First-principles data

When a (100)-oriented ErAgTe2 surface in P-421m (3.5 Å thin film) is calculated with PET-OMat-S (machine-learned potential), the surface energy is 0.49 J/m2. When a (11-20)-oriented ScTaN2 surface in P63/mmc (6.1 Å thin film) is calculated with MACE-MPA-0 (machine-learned potential), the surface energy is 2.38 J/m2. We ran r2SCAN meta-GGA on a (110)-oriented Cs2NbBr2I4 surface in C2/m (13.6 Å thin film) and found that its surface energy is 0.10 J/m2. When a (100)-oriented Sc2Ni2In surface in P4/mbm (10.6 Å thin film) is calculated with PET-MAD-S 1.6 (machine-learned potential), the surface energy is 1.59 J/m2. When a (101)-oriented Sr5O4 surface in I4/m (8.8 Å thin film) is calculated with SevenNet-0 (machine-learned potential), the surface energy is 0.15 J/m2. When a (100)-oriented Ni6SnTe2 surface in I4mm (7.5 Å thin film) is calculated with HSE06 hybrid DFT (remark: doubtful: it includes the strain energy of another functional's geometry), the surface energy is 1.17 J/m2. When a (10-10)-oriented ScAl5N6 surface in P31m (9.6 Å thin film) is calculated with r2SCAN+D3(BJ), the surface energy is 2.65 J/m2. When a (11-20)-oriented SrLaPt2P2 surface in P-3m1 (4.1 Å thin film) is calculated with HISS (remark: doubtful: it includes the strain energy of another functional's geometry), the surface energy is 1.19 J/m2. We ran HSE06 hybrid DFT on a (100)-oriented YAu3Ga2 surface in C2/m (15.2 Å thin film) (remark: doubtful: it includes the strain energy of another functional's geometry) and found that its surface energy is 1.07 J/m2. We ran HSE06 hybrid DFT on the (010) surface of CoNi2Te2 in Ibam (20.7 Å film) (remark: doubtful: it includes the strain energy of another functional's geometry) and found that its surface energy is 0.37 J/m2. We ran r2SCAN meta-GGA on a (110)-oriented cesium hexachlororuthenate surface in Fm-3m (3.6 Å thin film) (remark: doubtful: the reference from which the result counts may be unsound) and found that its surface energy is 0.13 J/m2. We ran r2SCAN meta-GGA on the (001) surface of AgAl in Fd-3m (8.0 Å film) and found that its surface energy is 1.10 J/m2. We ran PET-OMat-S (machine-learned potential) on a (11-20)-oriented Hf2CSb surface in P63/mmc (8.4 Å thin film) and found that its surface energy is 1.72 J/m2. We ran PET-MAD-S 1.6 (machine-learned potential) on a (100)-oriented LaPt2ZnSi surface in P4/nmm (8.4 Å thin film) and found that its surface energy is 1.24 J/m2. We ran HSE06 hybrid DFT on a (11-20)-oriented BaNiGa2 surface in R-3m (4.1 Å thin film) (remark: doubtful: it includes the strain energy of another functional's geometry) and found that its surface energy is 0.81 J/m2. We ran PET-MAD-S 1.6+D3(BJ) (machine-learned potential) on a (11-20)-oriented ordered Hg0.25Zn0.75S0.75Se0.25 surface in R3m (7.8 Å thin film) and found that its surface energy is 0.51 J/m2. We ran rMS-RPBEl on a (10-10)-oriented Ca2Pd4InSn surface in P-3m1 (7.9 Å thin film) (remark: doubtful: it includes the strain energy of another functional's geometry) and found that its surface energy is 1.08 J/m2. When a (100)-oriented Mg2Zn3Al2 surface in C2/m (9.1 Å thin film) is calculated with PBEsol+D3(BJ) (remark: doubtful: it includes the strain energy of another functional's geometry), the surface energy is 1.23 J/m2. When the (110) surface of LaTa2Fe3 in P4/mmm (8.6 Å film) is calculated with AM05 (remark: doubtful: it includes the strain energy of another functional's geometry), the surface energy is 2.21 J/m2. We ran DFT (PBEsol) on a (110)-oriented Y5Ir4Ni surface in P4/mmm (9.4 Å thin film) and found that its surface energy is 1.41 J/m2. When the (11-20) surface of Ru2CoAg in P3m1 (8.1 Å film) is calculated with r2SCAN meta-GGA (remark: doubtful), the surface energy is 2.18 J/m2. When the (100) surface of AuAg2In in I4/mmm (6.1 Å film) is calculated with HSE06 hybrid DFT (remark: doubtful: it includes the strain energy of another functional's geometry), the surface energy is 0.86 J/m2. We ran DFT (PBEsol) on a (100)-oriented Hf3C2O surface in C2/m (14.6 Å thin film) and found that its surface energy is 2.70 J/m2. We ran MACE-MPA-0 (machine-learned potential) on the (100) surface of Mg2Si in P4/nmm (10.3 Å film) and found that its surface energy is 0.67 J/m2.